DFT results

formula, symmetry, system, method, result
monoclinic YSc₂InN₄, "C2/m, No. 12", -, r2SCAN meta-GGA, a-axis lattice constant 10.37 angstrom; b lattice parameter 4.656 angstrom; unit cell dimension c 9.320 angstrom
tetragonal BeCdGeO₄, "I4̄, No. 82", -, r2SCAN meta-GGA, a-axis lattice constant 4.827 angstrom; unit cell dimension c 7.259 angstrom
monoclinic PbCd₅S₆, "Pm, No. 6", "arsenic replacing sulfur (AsS) (site 1 of 6), 1 in 12", r2SCAN meta-GGA, a-axis lattice constant 7.387 angstrom; b lattice parameter 4.199 angstrom; unit cell dimension c 10.47 angstrom; mean distance between the dopant and its 4 nearest neighbours 2.565 angstrom; change in average atomic volume 2.535 %
monoclinic magnesium molybdate, "C2/c, No. 15", "sulfur replacing oxygen (SO) (2-fold site), 1 in 24", r²SCAN+D3(BJ), a-axis lattice constant 6.296 angstrom; b lattice parameter 13.00 angstrom; unit cell dimension c 4.842 angstrom; mean nearest-neighbor distance d_NN of the dopant site 2.157 angstrom; change in average atomic volume 8.177 %
TiRuRhAl, F-43m, "Si substituting for Al, 1 in 8", r2SCAN meta-GGA, a-axis lattice constant 6.040 angstrom; mean distance between the dopant and its 8 nearest neighbours 2.588 angstrom; change in average atomic volume -0.391 %
AgTeO3, P21/m, "As substituting for Te (6-fold site), 1 in 8", r2SCAN meta-GGA, a-axis lattice constant 5.483 angstrom; b lattice parameter 7.331 angstrom; unit cell dimension c 6.872 angstrom; mean distance between the dopant and its 6 nearest neighbours 1.849 angstrom; change in average atomic volume -2.629 %
monoclinic B₄PAs₂Sb, "Cm, No. 8", -, r2SCAN meta-GGA, a-axis lattice constant 11.32 angstrom; b lattice parameter 3.417 angstrom; unit cell dimension c 5.942 angstrom; calculated density 5.072 g/cm^3; mean nearest-neighbour distance 2.040 angstrom; angle β between the conventional lattice vectors a and c 99.90 °
kesterite copper zinc germanium sulfide, -, "hafnium replacing copper (HfCu) (site 1 of 2), 1 in 10", r2SCAN meta-GGA, a-axis lattice constant 5.349 angstrom; unit cell dimension c 10.76 angstrom; mean distance between the dopant and its 4 nearest neighbours 2.405 angstrom; change in average atomic volume 3.883 %